Simulation summary

Zr12AlGaO2 (R-3), (0001) biaxial strain, ε = +0.5%
functional: DFT (r2SCAN)
mean atomic volume: 20 Å3/atom